Simulation summary

Q: What does r²SCAN give for hexagonal HfTaAlC (hafnium tantalum aluminum carbide) (space group #187)?
A: The shear elastic modulus is 125 GPa and the Young's modulus is 304 GPa.

Q: What does r²SCAN give for monoclinic In7Ga8Al16CrO48 (space group #5)?
A: The atomic volume is 11 Å³ per atom.

Task: estimate the r²SCAN result for a (101)-oriented surface of orthorhombic Fe2AlB2 (iron aluminum boride) (space group #65).
Answer: work function φ 4.8 eV

Task: estimate the r2SCAN+rVV10 result for monoclinic Sr2MnSn2O8 (strontium manganese tin oxide) (space group #12).
Answer: E_form -2.4 eV per atom

Q: What does r²SCAN give for tetragonal Co-Ni-Sn compound Co8Ni23Sn (space group #123)?
A: The density is 9.22 g cm⁻³, the decomposition energy ΔEd (compound minus competing phases) is 62 meV per atom, the cohesive energy of the solid is 4.60 eV per atom and the electronic DOS g(EF) is 1.14 per eV per atom.

Task: estimate the RPBE result for a (111)-oriented surface of fcc nickel.
Answer: RPBE ΔE_ads(*H) -0.38 eV

Q: What does r²SCAN give for trigonal Ta3V6C6O (space group #162) (treated as non-magnetic)?
A: The E_form is -0.8 eV per atom.

Q: What does RPBE give for a (001)-oriented surface of tetragonal Ba3Ru2O7 (barium ruthenium oxide) (space group #139)?
A: The RPBE ΔE_ads(*O) is 2.58 eV.

Task: estimate the HSE06 with spin-orbit coupling where it matters, at 300 K result for Th3AsN3 (space group R-3).
Answer: valence-band DOS effective mass md* from HSE06 6.49 m_e

Q: What does r2SCAN+rVV10 give for monoclinic CuGe2P3 (space group #9)?
A: The shear elastic modulus is 59 GPa and the Young's modulus is 147 GPa.

Q: What does r2SCAN+rVV10 give for Hg2In2Te (space group R-3m)?
A: The E_form is -0.2 eV per atom.

Q: What does r²SCAN give for the (100) surface of Eu3InO (space group Pm-3m)?
A: The specific surface energy is 0.7 J/m2.

Q: What does HSE06 give for monoclinic sodium cadmium sulfate (space group #15)?
A: The calculated direct band gap is 6.36 eV.

Task: estimate the r²SCAN result for orthorhombic Y2AuS (yttrium gold sulfide) (space group #63).
Answer: net magnetic moment μ 0.0 μB per atom

Q: What does r2SCAN+rVV10 give for sulvanite-type copper tantalum telluride?
A: The atomic volume is 26 Å³ per atom.

Task: estimate the r2SCAN+rVV10 result for famatinite Cu3SbS4 (space group #121).
Answer: area fraction of {001} facets in the Wulff shape 1.4 %

Task: estimate the r2SCAN+rVV10 result for monoclinic In2TeSe2 (space group #9).
Answer: hydrogenic donor ionization energy ED 9.9 meV, donor Bohr radius 57.6 Å and static relative permittivity εr screening a point charge 12.6

Task: estimate the r2SCAN+rVV10 result for triclinic TlRe3Se4Cl2 (space group #2).
Answer: E_form -0.7 eV per atom

Task: estimate the r2SCAN+rVV10 result for tetragonal CuMg2InS4 (copper magnesium indium sulfide) (space group #121).
Answer: E_form -1.1 eV per atom

Task: estimate the r²SCAN result for orthorhombic nickel chromate (space group #63).
Answer: B0 88 GPa

Q: What does r²SCAN give for a (310)-oriented surface of orthorhombic Bi2GeO5 (space group #36)?
A: The specific surface energy is 0.7 J/m2.

Q: What does the study of doping limits (r2SCAN+rVV10, against HSE06's band edges) give for monoclinic Li2B2Se5 (space group #15)?
A: The n-type doping limit below the conduction band minimum is 1.13 eV, the p-type Fermi-level pinning energy above the valence-band maximum is 0.03 eV and the larger of the n-type and p-type doping limits is 1.13 eV.

Task: estimate the r²SCAN result for hexagonal Mg2PtSi (magnesium platinum silicide) (space group #194).
Answer: calculated energy band gap 0.0 eV

Q: What does r²SCAN give for a (10-13)-oriented surface of trigonal Zr-Tc-Tl compound Zr3Tc2Tl (space group #164)?
A: The specific surface energy is 1.8 J/m2.